Relaxed structures from a DFT study of these cases:
- the reaction Zr(dmae)2* + F* + Hdmae(g) → Zr(dmae)3* + HF(g) (dmae = 2-dimethylaminoethoxide) at a top Zr atom (originally bonded to 6 F; already out on the surface, 6.4 Å from its lattice site) on fluorinated monoclinic ZrO2(-111), with 18.0 F per nm²
- the reaction Zr(dmae)3* + F* → Zr vacancy + ZrF(dmae)3(g) (dmae = 2-dimethylaminoethoxide) at a top Zr atom (originally bonded to 6 F; already out on the surface, 6.4 Å from its lattice site) on fluorinated monoclinic ZrO2(-111), with 18.0 F per nm²
- the reaction Zr* + 4 F* → Zr vacancy + ZrF4(g) at a top Zr atom (originally bonded to 6 F; already out on the surface, 6.4 Å from its lattice site) on fluorinated monoclinic ZrO2(-111), with 18.0 F per nm²
- the reaction Zr* + 4 F* + 3 Hdmae(g) → Zr vacancy + ZrF(dmae)3(g) + 3 HF(g) (dmae = 2-dimethylaminoethoxide) at a top Zr atom (originally bonded to 6 F; already out on the surface, 6.4 Å from its lattice site) on fluorinated monoclinic ZrO2(-111), with 18.0 F per nm²
- a top Zr atom (originally bonded to 6 F; already out on the surface, 6.4 Å from its lattice site) carrying 2 dmae (the surface has 2 F fewer; dmae = 2-dimethylaminoethoxide) on fluorinated monoclinic ZrO2(-111), with 18.0 F per nm²
- a top Zr atom (originally bonded to 6 F; already out on the surface, 6.4 Å from its lattice site) carrying 3 dmae (the surface has 3 F fewer; dmae = 2-dimethylaminoethoxide) on fluorinated monoclinic ZrO2(-111), with 18.0 F per nm²

They can include metastable forms and reference structures, such as a clean host or a free molecule. Learned potentials proposed many of the starting structures, and made any amorphous part.

A slab (C12F45H30N3O51Zr36), relaxed in r2SCAN+rVV10 with the first 48 atoms held:
177
Lattice="11.9703 0 0 -4.9808 11.1149 0 0 0 30" pbc="T T F"
F 9.416 1.998 6.005
F 3.769 5.708 6.004
F -1.879 9.416 6
F 6.556 1.361 6.582
F 0.907 5.067 6.582
F 7.224 8.771 6.582
F 2.499 2.951 6.812
F 8.819 6.657 6.812
F 3.168 10.36 6.813
F -0.054 2.424 6.918
F 6.268 6.127 6.92
F 0.618 9.832 6.919
F 1.662 0.015 7.116
F 7.983 3.722 7.116
F 2.332 7.427 7.116
F 10.669 0.321 7.457
F 5.018 4.027 7.457
F -0.633 7.733 7.457
Zr 9.733 2.516 7.792
Zr 4.082 6.221 7.793
Zr -1.568 9.925 7.79
O 4.276 0.652 7.855
O -1.375 4.358 7.854
O 4.945 8.062 7.856
Zr 6.382 0.217 8.083
Zr 0.73 3.923 8.081
Zr 7.05 7.628 8.082
Zr 3.832 2.529 8.253
Zr -1.818 6.235 8.253
Zr 4.502 9.94 8.254
F 8.421 0.907 8.529
F 2.77 4.612 8.528
F -2.88 8.319 8.529
Zr 0.496 0.382 8.725
Zr 6.815 4.087 8.724
Zr 1.165 7.793 8.724
F 1.828 2.098 8.913
F 8.149 5.802 8.914
F 2.499 9.507 8.915
O 5.924 2.207 8.965
O 0.273 5.912 8.964
O 6.593 9.617 8.966
O -0.662 2.122 9.224
O 5.658 5.827 9.225
O 0.008 9.533 9.225
O 8.57 3.279 9.473
O 2.92 6.984 9.473
O -2.73 10.69 9.473
O 3.835 2.964 10.211
O -1.794 6.629 10.198
O 4.515 10.382 10.195
O 6.621 0.239 10.518
O 0.993 3.915 10.538
O 7.34 7.668 10.508
O 0.242 0.285 10.807
O 6.536 4.005 10.846
O 0.896 7.71 10.838
Zr -0.063 5.693 11.136
Zr 5.512 2.046 11.164
Zr 6.19 9.447 11.151
Zr -0.315 2.291 11.35
Zr 6.044 6.077 11.33
O 4.921 7.87 11.262
Zr 0.402 9.771 11.344
O 4.22 0.464 11.362
O 9.661 1.746 11.51
Zr 8.592 3.567 11.548
O -1.352 4.115 11.498
Zr 2.963 7.246 11.532
Zr -2.701 10.977 11.52
O 4.09 5.438 11.576
O -1.579 9.17 11.613
Zr 8.418 0.164 11.741
Zr -2.87 7.557 11.703
Zr 2.788 3.867 11.808
O 8.119 5.648 12.012
O 2.477 9.332 12.05
O 1.776 1.934 12.093
O 1.696 5.676 12.347
O 7.259 1.969 12.358
O -3.989 9.406 12.372
O -1.156 6.636 12.633
O 5.199 10.363 12.69
O 4.448 2.906 12.76
O -0.397 1.535 13.378
O 6.109 6.415 13.386
O 0.557 10.212 13.392
O 8.631 3.758 13.616
O 3.376 7.52 13.591
O -2.452 11.08 13.83
O 8.154 0.118 13.896
O -3.202 7.368 13.874
F 0.853 7.658 13.894
O 2.307 3.703 13.981
Zr 1.368 1.817 14.243
Zr 7.804 5.501 14.187
Zr 2.32 9.272 14.184
F 6.278 3.908 14.296
F 0.028 5.11 14.317
Zr -3.475 9.304 14.536
Zr 10.296 0.179 14.592
Zr 7.686 2.141 14.561
Zr -1.133 6.937 14.593
F 6.434 8.778 14.584
F 5.589 1.479 14.704
Zr 4.293 3.454 14.807
Zr 1.938 5.83 14.778
O 4.017 5.422 14.913
O -1.442 8.932 14.862
Zr 4.961 7.241 15.009
Zr -0.624 10.827 14.983
O 9.596 1.897 15.139
F 4.209 9.376 15.194
F -4.565 11.05 15.166
F 3.241 1.698 15.419
F -2.433 5.613 15.456
F 6.748 6.191 15.781
F 2.587 7.595 15.791
F 1.147 9.884 15.774
F 0.574 2.444 15.876
F 7.896 3.484 16.144
F 0.262 6.773 16.051
F 7.541 1.029 16.319
F 1.994 4.808 16.393
F -3.665 8.852 16.39
F 4.98 3.28 16.59
O 10.253 0.13 16.717
F -1.092 10.759 16.838
F 4.922 7.409 16.917
H -0.786 5.268 17.221
Zr 9.26 2 17.421
H 5.584 9.296 17.382
H -2.048 7.172 17.453
H 6.966 10.387 17.524
C 5.882 10.316 17.62
O 10.357 3.502 17.788
H 6.17 0.211 18.012
H 8.346 5.259 18.029
H 0.34 1.397 18.074
H 0.276 4.2 18.104
C -0.752 4.574 18.057
H 2.184 9.311 18.054
C -2.034 7.38 18.541
H -2.84 8.094 18.719
O 7.902 2.077 18.772
H 5.904 2.52 18.779
H -1.081 7.855 18.778
C 5.429 10.666 19.011
C 6.164 0.419 19.081
C 0.006 1.41 19.111
C 8.463 5.569 19.078
C 1.937 9.249 19.114
H 4.367 10.437 19.15
N 10.561 1.005 19.218
H 0.921 8.828 19.202
C 6.615 1.857 19.284
H 7.655 6.268 19.308
H 5.115 0.322 19.421
C -1.092 5.304 19.357
N -2.231 6.206 19.356
H 0.107 2.427 19.481
H -0.21 5.891 19.636
H 2.633 8.553 19.589
H 0.641 0.745 19.709
H 8.348 4.68 19.701
N 2.053 10.56 19.732
H 6.013 10.104 19.754
H -1.249 4.559 20.146
H 6.617 2.123 20.35
C 10.061 1.347 20.56
H 9.058 0.946 20.673
H 10.027 2.43 20.669
C 1.796 10.474 21.158
H 10.723 0.923 21.325
H 0.783 10.089 21.375
H 6.87 0.341 21.624
H 2.521 9.805 21.626

A slab (C12F45H30N3O51Zr36), relaxed in r2SCAN+rVV10 with the first 48 atoms held:
177
Lattice="11.9703 0 0 -4.9808 11.1149 0 0 0 30" pbc="T T F"
F 9.416 1.998 6.005
F 3.769 5.708 6.004
F -1.879 9.416 6
F 6.556 1.361 6.582
F 0.907 5.067 6.582
F 7.224 8.771 6.582
F 2.499 2.951 6.812
F 8.819 6.657 6.812
F 3.168 10.36 6.813
F -0.054 2.424 6.918
F 6.268 6.127 6.92
F 0.618 9.832 6.919
F 1.662 0.015 7.116
F 7.983 3.722 7.116
F 2.332 7.427 7.116
F 10.669 0.321 7.457
F 5.018 4.027 7.457
F -0.633 7.733 7.457
Zr 9.733 2.516 7.792
Zr 4.082 6.221 7.793
Zr -1.568 9.925 7.79
O 4.276 0.652 7.855
O -1.375 4.358 7.854
O 4.945 8.062 7.856
Zr 6.382 0.217 8.083
Zr 0.73 3.923 8.081
Zr 7.05 7.628 8.082
Zr 3.832 2.529 8.253
Zr -1.818 6.235 8.253
Zr 4.502 9.94 8.254
F 8.421 0.907 8.529
F 2.77 4.612 8.528
F -2.88 8.319 8.529
Zr 0.496 0.382 8.725
Zr 6.815 4.087 8.724
Zr 1.165 7.793 8.724
F 1.828 2.098 8.913
F 8.149 5.802 8.914
F 2.499 9.507 8.915
O 5.924 2.207 8.965
O 0.273 5.912 8.964
O 6.593 9.617 8.966
O -0.662 2.122 9.224
O 5.658 5.827 9.225
O 0.008 9.533 9.225
O 8.57 3.279 9.473
O 2.92 6.984 9.473
O -2.73 10.69 9.473
O 3.835 2.965 10.211
O -1.794 6.629 10.197
O 4.516 10.382 10.195
O 6.621 0.239 10.519
O 0.994 3.915 10.538
O 7.34 7.668 10.508
O 0.242 0.285 10.807
O 6.536 4.005 10.846
O 0.896 7.71 10.838
Zr -0.063 5.692 11.135
Zr 5.512 2.047 11.164
Zr 6.19 9.447 11.15
Zr -0.315 2.291 11.35
Zr 6.044 6.077 11.33
O 4.921 7.87 11.262
Zr 0.402 9.771 11.343
O 4.22 0.464 11.362
O 9.661 1.746 11.51
Zr 8.592 3.567 11.548
O -1.352 4.115 11.497
Zr 2.963 7.246 11.532
Zr -2.7 10.977 11.52
O 4.09 5.438 11.577
O -1.58 9.17 11.613
Zr 8.418 0.164 11.741
Zr -2.871 7.558 11.702
Zr 2.788 3.867 11.809
O 8.118 5.649 12.011
O 2.477 9.332 12.049
O 1.776 1.934 12.093
O 1.696 5.676 12.347
O 7.259 1.969 12.358
O -3.99 9.407 12.372
O -1.155 6.636 12.633
O 5.199 10.363 12.69
O 4.448 2.906 12.761
O -0.395 1.533 13.377
O 6.109 6.416 13.386
O 0.556 10.211 13.392
O 8.632 3.76 13.617
O 3.378 7.522 13.591
O -2.451 11.079 13.83
O 8.155 0.118 13.896
O -3.202 7.368 13.872
F 0.854 7.656 13.896
O 2.308 3.703 13.982
Zr 1.369 1.816 14.243
Zr 7.804 5.502 14.188
Zr 2.32 9.272 14.183
F 6.279 3.908 14.297
F 0.026 5.108 14.316
Zr -3.474 9.303 14.535
Zr 10.297 0.179 14.591
Zr 7.687 2.141 14.563
Zr -1.133 6.937 14.591
F 6.433 8.779 14.584
F 5.59 1.479 14.705
Zr 4.294 3.454 14.808
Zr 1.936 5.827 14.783
O 4.015 5.422 14.917
O -1.442 8.931 14.861
Zr 4.959 7.241 15.01
Zr -0.624 10.827 14.983
O 9.598 1.896 15.139
F 4.207 9.377 15.196
F -4.563 11.049 15.165
F 3.241 1.698 15.419
F -2.436 5.62 15.461
F 6.745 6.189 15.781
F 2.586 7.592 15.792
F 1.146 9.884 15.774
F 0.573 2.443 15.875
F 7.897 3.482 16.144
F 0.259 6.77 16.053
F 7.545 1.026 16.319
F 1.989 4.805 16.398
F -3.662 8.843 16.388
F 4.98 3.279 16.591
O 10.259 0.13 16.716
F -1.099 10.757 16.837
F 4.924 7.415 16.918
H -0.806 5.292 17.254
Zr 9.265 2 17.422
H 5.605 9.298 17.379
H -2.017 7.195 17.494
H 6.981 10.397 17.516
C 5.897 10.319 17.617
O 10.355 3.507 17.79
H 6.183 0.203 18.002
H 8.342 5.274 17.995
H 2.255 9.324 18.006
H 0.343 1.42 18.067
H 0.262 4.225 18.133
C -0.771 4.588 18.082
C -2.053 7.387 18.584
H -2.871 8.092 18.739
O 7.907 2.068 18.773
H 5.907 2.501 18.802
H -1.113 7.865 18.868
C 5.448 10.667 19.008
C 6.181 0.397 19.073
C 0.015 1.42 19.106
C 8.428 5.569 19.051
H 0.972 8.806 19.116
C 1.987 9.236 19.059
N 10.571 1.006 19.216
H 4.388 10.431 19.151
C 6.625 1.834 19.292
H 7.615 6.265 19.268
H 5.135 0.288 19.416
C -1.136 5.296 19.387
N -2.273 6.201 19.376
H 0.114 2.432 19.488
H 2.678 8.535 19.533
H 0.656 0.749 19.691
H 8.296 4.671 19.658
H -0.26 5.878 19.695
H 6.038 10.108 19.749
N 2.079 10.535 19.708
H -1.311 4.538 20.16
H 6.635 2.085 20.362
C 10.071 1.344 20.558
H 9.07 0.935 20.671
H 10.029 2.426 20.669
C 1.813 10.414 21.129
H 10.735 0.923 21.323
H 0.807 10.004 21.331
H 6.863 0.274 21.615
H 2.548 9.752 21.59

A slab (C12F45H30N3O51Zr36), relaxed in r2SCAN+rVV10 with the first 48 atoms held:
177
Lattice="11.9703 0 0 -4.9808 11.1149 0 0 0 30" pbc="T T F"
F 9.416 1.998 6.005
F 3.769 5.708 6.004
F -1.879 9.416 6
F 6.556 1.361 6.582
F 0.907 5.067 6.582
F 7.224 8.771 6.582
F 2.499 2.951 6.812
F 8.819 6.657 6.812
F 3.168 10.36 6.813
F -0.054 2.424 6.918
F 6.268 6.127 6.92
F 0.618 9.832 6.919
F 1.662 0.015 7.116
F 7.983 3.722 7.116
F 2.332 7.427 7.116
F 10.669 0.321 7.457
F 5.018 4.027 7.457
F -0.633 7.733 7.457
Zr 9.733 2.516 7.792
Zr 4.082 6.221 7.793
Zr -1.568 9.925 7.79
O 4.276 0.652 7.855
O -1.375 4.358 7.854
O 4.945 8.062 7.856
Zr 6.382 0.217 8.083
Zr 0.73 3.923 8.081
Zr 7.05 7.628 8.082
Zr 3.832 2.529 8.253
Zr -1.818 6.235 8.253
Zr 4.502 9.94 8.254
F 8.421 0.907 8.529
F 2.77 4.612 8.528
F -2.88 8.319 8.529
Zr 0.496 0.382 8.725
Zr 6.815 4.087 8.724
Zr 1.165 7.793 8.724
F 1.828 2.098 8.913
F 8.149 5.802 8.914
F 2.499 9.507 8.915
O 5.924 2.207 8.965
O 0.273 5.912 8.964
O 6.593 9.617 8.966
O -0.662 2.122 9.224
O 5.658 5.827 9.225
O 0.008 9.533 9.225
O 8.57 3.279 9.473
O 2.92 6.984 9.473
O -2.73 10.69 9.473
O 3.834 2.967 10.21
O -1.794 6.627 10.198
O 4.517 10.384 10.195
O 6.619 0.241 10.517
O 0.994 3.913 10.538
O 7.341 7.67 10.508
O 0.244 0.284 10.806
O 6.535 4.007 10.845
O 0.896 7.711 10.839
Zr -0.059 5.693 11.136
Zr 5.509 2.047 11.161
Zr 6.189 9.446 11.152
Zr -0.318 2.29 11.347
Zr 6.046 6.079 11.334
O 4.923 7.869 11.253
Zr 0.402 9.771 11.341
O 4.22 0.463 11.363
O 9.659 1.748 11.51
Zr 8.592 3.573 11.543
O -1.351 4.116 11.495
Zr 2.964 7.247 11.537
Zr -2.7 10.972 11.52
O 4.094 5.439 11.585
O -1.581 9.169 11.61
Zr 8.419 0.164 11.739
Zr -2.872 7.554 11.702
Zr 2.786 3.872 11.808
O 8.115 5.65 12.013
O 2.473 9.335 12.045
O 1.775 1.935 12.095
O 1.699 5.679 12.342
O 7.258 1.972 12.352
O -3.991 9.405 12.377
O -1.15 6.642 12.632
O 5.194 10.355 12.694
O 4.437 2.9 12.758
O -0.393 1.506 13.365
O 6.112 6.428 13.394
O 0.554 10.194 13.396
O 8.637 3.767 13.607
O 3.399 7.55 13.588
O -2.442 11.069 13.83
O 8.155 0.123 13.894
O -3.2 7.364 13.87
F 0.862 7.638 13.939
O 2.305 3.704 13.985
Zr 1.371 1.81 14.229
Zr 7.798 5.498 14.202
Zr 2.326 9.271 14.181
F 6.265 3.909 14.251
F 0.02 5.093 14.291
Zr 7.682 2.151 14.539
Zr -3.473 9.294 14.537
Zr 10.3 0.178 14.593
Zr -1.13 6.928 14.591
F 6.427 8.796 14.596
F 5.586 1.474 14.691
Zr 4.294 3.452 14.803
Zr 1.916 5.789 14.833
O 4.005 5.42 14.932
O -1.438 8.922 14.881
Zr 4.953 7.246 15.021
Zr -0.618 10.82 14.985
O 9.602 1.912 15.116
F 4.193 9.395 15.222
F -4.546 11.049 15.17
F 3.229 1.701 15.423
F -2.443 5.647 15.476
F 0.501 2.472 15.81
F 6.724 6.174 15.791
F 2.592 7.556 15.804
F 1.163 9.887 15.778
F 7.883 3.547 16.084
F 0.228 6.688 16.082
F 7.557 1.094 16.313
F 1.979 4.749 16.429
F -3.652 8.794 16.386
F 5.003 3.268 16.575
O 10.3 0.177 16.723
F -1.064 10.775 16.848
F 4.955 7.491 16.921
Zr 9.323 2.09 17.357
H 7.058 10.441 17.443
H 5.627 9.415 17.568
C 5.99 10.44 17.661
H 0.567 1.394 17.821
O 10.141 3.791 17.767
H 9.213 5.621 17.801
H 2.909 9.38 17.828
H 6.439 0.001 17.947
H -2.241 7.7 17.987
H -0.548 8.164 18.282
H -0.246 5.743 18.376
C 9.726 4.936 18.481
O 8.006 2.029 18.74
C 0.251 1.733 18.804
H 5.97 2.247 18.765
H 0.306 2.82 18.811
C -1.518 7.95 18.763
H 1.702 8.58 18.85
C 2.631 9.174 18.863
C 6.466 0.178 19.02
N 10.832 1.317 19.073
C -1.046 5.617 19.126
C 5.712 10.961 19.05
H -1.867 8.867 19.243
C 6.751 1.654 19.252
H 9.002 4.655 19.258
H 3.418 8.56 19.308
H 4.679 10.744 19.341
H 0.477 11.06 19.408
H 0.922 1.316 19.564
N 2.503 10.424 19.595
N -1.431 6.879 19.745
H 6.398 10.494 19.771
H -0.649 4.961 19.906
H 6.736 1.895 20.323
C 10.436 1.817 20.4
H 10.429 2.906 20.387
H 0.524 7.358 20.464
H 9.438 1.457 20.636
C -0.518 7.24 20.811
C 2.297 10.202 21.012
H 11.148 1.47 21.159
H 1.362 9.656 21.223
H -0.832 8.187 21.257
H 3.129 9.624 21.423
H 7.236 0.041 21.541
H -0.533 6.474 21.589

A slab (C12F45H30N3O51Zr36), relaxed in r2SCAN+rVV10 with the first 48 atoms held:
177
Lattice="11.9703 0 0 -4.9808 11.1149 0 0 0 30" pbc="T T F"
F 9.416 1.998 6.005
F 3.769 5.708 6.004
F -1.879 9.416 6
F 6.556 1.361 6.582
F 0.907 5.067 6.582
F 7.224 8.771 6.582
F 2.499 2.951 6.812
F 8.819 6.657 6.812
F 3.168 10.36 6.813
F -0.054 2.424 6.918
F 6.268 6.127 6.92
F 0.618 9.832 6.919
F 1.662 0.015 7.116
F 7.983 3.722 7.116
F 2.332 7.427 7.116
F 10.669 0.321 7.457
F 5.018 4.027 7.457
F -0.633 7.733 7.457
Zr 9.733 2.516 7.792
Zr 4.082 6.221 7.793
Zr -1.568 9.925 7.79
O 4.276 0.652 7.855
O -1.375 4.358 7.854
O 4.945 8.062 7.856
Zr 6.382 0.217 8.083
Zr 0.73 3.923 8.081
Zr 7.05 7.628 8.082
Zr 3.832 2.529 8.253
Zr -1.818 6.235 8.253
Zr 4.502 9.94 8.254
F 8.421 0.907 8.529
F 2.77 4.612 8.528
F -2.88 8.319 8.529
Zr 0.496 0.382 8.725
Zr 6.815 4.087 8.724
Zr 1.165 7.793 8.724
F 1.828 2.098 8.913
F 8.149 5.802 8.914
F 2.499 9.507 8.915
O 5.924 2.207 8.965
O 0.273 5.912 8.964
O 6.593 9.617 8.966
O -0.662 2.122 9.224
O 5.658 5.827 9.225
O 0.008 9.533 9.225
O 8.57 3.279 9.473
O 2.92 6.984 9.473
O -2.73 10.69 9.473
O 3.838 2.975 10.204
O -1.797 6.635 10.197
O 4.516 10.383 10.199
O 6.627 0.24 10.523
O 0.995 3.911 10.525
O 7.342 7.667 10.515
O 0.243 0.284 10.808
O 6.533 4.006 10.844
O 0.9 7.719 10.838
Zr -0.063 5.694 11.129
Zr 6.193 9.443 11.148
Zr 5.515 2.045 11.162
O 4.219 0.457 11.332
Zr -0.319 2.293 11.346
O 4.923 7.869 11.264
Zr 0.401 9.772 11.338
Zr 6.053 6.075 11.352
O 9.666 1.743 11.506
Zr 8.59 3.575 11.538
O -1.348 4.116 11.473
Zr 2.966 7.245 11.536
Zr -2.698 10.976 11.518
O 4.103 5.433 11.611
O -1.58 9.17 11.622
Zr 8.419 0.175 11.75
Zr -2.874 7.549 11.716
Zr 2.778 3.868 11.792
O 8.118 5.639 12.031
O 1.756 1.943 12.099
O 2.487 9.339 12.057
O 1.694 5.678 12.323
O 7.269 1.977 12.356
O -3.987 9.411 12.381
O -1.15 6.638 12.625
O 4.393 2.845 12.735
O 5.198 10.362 12.697
O -0.403 1.54 13.398
O 6.148 6.484 13.396
O 0.568 10.228 13.387
O 8.73 3.74 13.589
O 3.362 7.511 13.598
O -2.43 11.102 13.825
O 8.179 0.161 13.937
O -3.186 7.377 13.894
F 0.853 7.666 13.912
O 2.32 3.725 13.99
F 6.236 3.958 13.992
Zr 1.382 1.833 14.24
Zr 7.817 5.472 14.247
Zr 2.319 9.279 14.177
F 0.046 5.122 14.297
Zr -3.438 9.32 14.539
Zr 10.32 0.162 14.579
Zr 7.747 2.221 14.563
Zr -1.118 6.96 14.581
F 6.453 8.864 14.632
F 5.654 1.514 14.684
Zr 4.334 3.482 14.752
Zr 1.94 5.831 14.816
O 4.027 5.444 14.937
O -1.401 8.965 14.86
Zr 4.978 7.27 14.991
Zr -0.592 10.874 14.975
F 4.199 9.364 15.155
F -4.519 11.077 15.169
O 9.617 1.876 15.262
F 3.279 1.733 15.403
F -2.398 5.661 15.478
F 7.738 3.919 15.814
F 6.761 6.308 15.784
F 2.533 7.626 15.8
F 1.221 10.007 15.773
F 0.563 2.445 15.881
F 0.211 6.73 16.085
F 1.979 4.82 16.433
F -3.563 8.894 16.414
F 7.524 1.459 16.489
F 5.086 3.323 16.508
O 5.314 11.081 16.695
F -1.023 10.813 16.839
F 4.921 7.483 16.896
H 6.377 9.345 17.166
Zr 9.474 1.802 17.496
H 0.727 0.258 17.618
H -1.805 5.606 17.642
C 5.932 10.206 17.656
H 8.272 6.717 17.793
O 9.972 3.598 17.894
H 2.071 10.228 17.999
H 0.697 2.542 18.164
H 7.394 4.346 18.195
H 3.005 8.175 18.239
H 5.156 9.853 18.343
C 6.984 11.029 18.35
C -1.595 4.847 18.397
H -0.507 4.842 18.541
H 6.292 1.295 18.713
O 8.332 1.28 18.948
C 8.112 6.854 18.873
N 11.329 1.109 18.961
H 7.086 7.21 18.994
C 0.374 2.169 19.134
H -4.455 10.444 19.11
C 1.969 10.414 19.07
H -3.171 7.63 19.221
C 7.063 0.793 19.309
C 7.344 4.614 19.261
C 2.898 8.234 19.321
H 0.945 10.101 19.353
H 6.331 4.972 19.459
H 1.937 7.767 19.601
H 1.239 1.773 19.68
H -0.059 2.985 19.707
C -2.292 5.208 19.71
N 8.294 5.645 19.653
H 3.706 7.655 19.773
N 2.981 9.621 19.757
H 7.519 3.714 19.852
H -1.71 6.019 20.164
H 5.123 11.026 20.201
C 10.803 0.741 20.295
H 6.883 1.046 20.36
H 9.736 4.346 20.385
H 10.271 1.591 20.719
H 11.636 0.464 20.951
C 2.852 9.702 21.2
H 3.005 10.725 21.546
H 1.86 9.363 21.553
H 3.61 9.07 21.666

A slab (C12F45H30N3O51Zr36), relaxed in r2SCAN+rVV10 with the first 48 atoms held:
177
Lattice="11.9703 0 0 -4.9808 11.1149 0 0 0 30" pbc="T T F"
F 9.416 1.998 6.005
F 3.769 5.708 6.004
F -1.879 9.416 6
F 6.556 1.361 6.582
F 0.907 5.067 6.582
F 7.224 8.771 6.582
F 2.499 2.951 6.812
F 8.819 6.657 6.812
F 3.168 10.36 6.813
F -0.054 2.424 6.918
F 6.268 6.127 6.92
F 0.618 9.832 6.919
F 1.662 0.015 7.116
F 7.983 3.722 7.116
F 2.332 7.427 7.116
F 10.669 0.321 7.457
F 5.018 4.027 7.457
F -0.633 7.733 7.457
Zr 9.733 2.516 7.792
Zr 4.082 6.221 7.793
Zr -1.568 9.925 7.79
O 4.276 0.652 7.855
O -1.375 4.358 7.854
O 4.945 8.062 7.856
Zr 6.382 0.217 8.083
Zr 0.73 3.923 8.081
Zr 7.05 7.628 8.082
Zr 3.832 2.529 8.253
Zr -1.818 6.235 8.253
Zr 4.502 9.94 8.254
F 8.421 0.907 8.529
F 2.77 4.612 8.528
F -2.88 8.319 8.529
Zr 0.496 0.382 8.725
Zr 6.815 4.087 8.724
Zr 1.165 7.793 8.724
F 1.828 2.098 8.913
F 8.149 5.802 8.914
F 2.499 9.507 8.915
O 5.924 2.207 8.965
O 0.273 5.912 8.964
O 6.593 9.617 8.966
O -0.662 2.122 9.224
O 5.658 5.827 9.225
O 0.008 9.533 9.225
O 8.57 3.279 9.473
O 2.92 6.984 9.473
O -2.73 10.69 9.473
O 3.852 2.976 10.202
O -1.809 6.658 10.201
O 4.535 10.4 10.198
O 6.679 0.251 10.537
O 0.999 3.941 10.529
O 7.342 7.637 10.559
O 0.22 0.304 10.827
O 6.553 4.002 10.825
O 0.896 7.711 10.839
Zr 5.543 2.025 11.136
O 4.24 0.461 11.225
Zr -0.107 5.748 11.161
O 4.907 7.866 11.24
Zr 6.225 9.431 11.16
Zr -0.261 2.362 11.287
O -1.402 4.153 11.346
Zr 0.388 9.792 11.332
Zr 6.039 6.077 11.354
Zr 8.612 3.556 11.49
Zr 2.965 7.24 11.524
Zr -2.694 10.988 11.539
O 9.746 1.756 11.634
O 4.09 5.426 11.617
O -1.56 9.166 11.596
Zr 8.466 0.154 11.765
Zr 2.785 3.842 11.799
Zr -2.842 7.587 11.792
O 2.452 9.316 12.044
O 1.737 1.919 12.069
O 8.101 5.569 12.102
O 7.338 1.996 12.374
O 1.671 5.671 12.359
O -3.961 9.411 12.363
O 4.484 2.821 12.706
O -1.167 6.623 12.687
O 5.166 10.284 12.702
F -0.223 2.675 13.394
O 6.075 6.538 13.403
O 0.516 10.28 13.385
O 2.721 0.085 13.643
O 3.307 7.471 13.622
F 8.906 3.713 13.705
O 8.127 0.06 13.907
O 2.456 3.737 13.931
O -3.24 7.453 13.907
F 0.794 7.603 14.112
Zr 2.21 9.241 14.133
O 6.507 3.879 14.193
Zr 7.689 5.547 14.19
O 0.218 0.139 14.309
Zr 1.476 1.764 14.293
Zr 7.631 2.052 14.578
F 0.005 5.266 14.575
Zr 2.029 5.729 14.649
Zr -3.528 9.491 14.64
Zr 4.588 3.424 14.685
Zr -1.256 7.003 14.749
F 6.297 8.866 14.659
Zr 5.276 10.914 14.727
O -1.454 9.022 14.859
F 9.725 1.745 14.981
O 4.12 5.37 15.01
Zr -0.656 10.908 15.041
O 5.725 1.528 15.073
Zr 4.887 7.229 15.128
F 3.987 9.291 15.315
F 3.328 1.834 15.363
F 9.368 5.569 15.465
F 1.076 9.732 15.734
F 6.676 6.209 15.829
F 2.594 7.356 15.881
F 0.756 2.326 15.971
F -2.699 10.885 16.018
F -3.743 8.546 16.311
F 7.693 0.712 16.381
F 7.64 3.087 16.358
F 1.827 4.874 16.36
F -0.419 7.055 16.499
F 5.713 10.709 16.585
O 5.043 3.367 16.822
H -0.966 3.342 16.947
F 4.955 7.556 17.014
O 4.698 0.192 17.137
H 3.704 4.829 17.374
Zr 6.193 1.696 17.477
H 2.79 2.662 17.506
H 9.648 4.277 17.568
H -1.202 9.508 17.648
H 3.186 9.904 17.601
C 4.65 4.421 17.723
H 5.399 5.214 17.7
H 1.169 9.039 17.746
C -1.472 3.662 17.854
H -0.213 1.416 18.066
C -0.553 10.27 18.09
H -0.768 4.288 18.435
H 2.533 1.232 18.498
C 2.806 2.286 18.521
C 0.752 9.645 18.543
N 10.058 2.497 18.612
C 3.106 10.269 18.619
H 3.788 11.112 18.738
H 8.018 4.304 18.825
H -1.097 10.716 18.928
N 1.721 10.712 18.9
C 11.196 1.669 18.965
O 7.091 2.482 18.981
N 4.14 2.455 19.129
H 2.055 2.837 19.1
C 4.497 3.884 19.136
H 3.391 9.46 19.302
H 10.859 0.74 19.431
H 0.571 8.982 19.398
C 7.955 3.455 19.514
H -0.095 2.184 19.672
H 5.42 3.985 19.702
H 3.718 4.465 19.652
C 9.332 2.887 19.801
C 1.63 10.977 20.344
H 9.215 2.004 20.439
H 9.893 3.64 20.395
C 4.059 2.037 20.531
H 7.532 3.823 20.459
H 5.578 0.045 20.624
H 7.207 0.735 20.597
H 3.723 1.002 20.596
H 1.993 10.108 20.905
H 5.036 2.137 21.003
H 3.335 2.658 21.076
